{"compound": "LaYPd4Al2", "space_group": "P-6m2", "system": "neutral Y-on-Pd antisite (11-fold site), 32-atom cell", "method": "DFT (r2SCAN)", "mean outward NN displacement Δr around the defect [Å]": 0.109, "largest atomic shift in the host crystal [Å]": 0.328}
{"compound": "W2MoSi5C8", "space_group": "R3m", "system": "Ge atom occupying a C lattice site (GeC) (site 1 of 8), 4.17% Ge", "method": "DFT (PBEsol)", "remark": "doubtful: the cells may differ in a second way, such as a distortion that only some of them made, so their differences needn't come from the stated change", "D(E) averaged from about 0.4 eV below to about 0.4 eV above EF [states/eV per atom]": 0.352}
{"compound": "(110)-oriented intermetallic Ir5ZnAl4 surface", "space_group": "P4/mmm", "system": "8.4 Å film", "method": "PET-OMat-S (machine-learned potential)", "surface energy [J m⁻²]": 1.99}
{"compound": "indium bismuth selenide In2BiSe4", "space_group": "Imma", "system": "P atom occupying a Se lattice site (PSe) (next to 1 Bi and 3 In), 1 in 16", "method": "TM", "D(E) averaged from about 0.4 eV below to about 0.4 eV above EF [states/eV per atom]": 0.218}
{"compound": "intermetallic MgTi5Ni6", "space_group": "C2/m", "system": "Ag atom occupying a Ti lattice site (AgTi) (site 2 of 3), 1 in 10", "method": "hybrid DFT (HSE06)", "D(E) averaged from about 0.4 eV below to about 0.4 eV above EF [states/eV per atom]": 0.551}
{"compound": "LuScNi2Ga4", "space_group": "Amm2", "method": "optB88-vdW", "remark": "doubtful: it includes the strain energy of another functional's geometry", "mixing enthalpy with respect to Cmcm ScNiGa2 and Cmcm LuNiGa2 [meV/atom]": 2.699}
{"compound": "potassium lithium chromium oxide KLiCrO4", "space_group": "I-4", "method": "DFT (PBEsol)", "lowest ω_opt(Γ) (< 0 if imaginary) [cm⁻¹]": 40.74}
{"compound": "intermetallic FeRh4PtGa2", "space_group": "P4/mmm", "method": "DFT (PBEsol)", "D(E) averaged from about 0.4 eV below to about 0.4 eV above EF [states/eV per atom]": 0.837, "spin polarisation in the vicinity of the Fermi level [%]": 11.38, "maximum site-projected spin moment [Bohr magnetons]": 3.013}
{"compound": "magnesium scandium oxide Mg2Sc6O", "space_group": "Fm-3m", "method": "DFT (PBEsol)", "D(E) averaged from about 0.4 eV below to about 0.4 eV above EF [states/eV per atom]": 1.120}
{"compound": "(010)-oriented intermetallic PtAuGa2 surface", "space_group": "Pmc2_1", "system": "12.7 Å film", "method": "hybrid DFT (HSE06)", "D(E) averaged from about 0.2 eV below to about 0.2 eV above EF [states/eV per atom]": 0.208}
{"compound": "In5N2As3", "space_group": "Cm", "system": "C atom occupying a N lattice site (CN), 1 in 6", "method": "r²SCAN+SOC", "remark": "doubtful: it includes the strain energy of another functional's geometry", "substitutional energy [eV]": 1.91}
{"compound": "nickel copper silicide NiCu2Si", "space_group": "I-4m2", "system": "(100)-oriented surface, 5.4 Å film", "method": "DFT (PBEsol)", "computed band gap [eV]": 0.00}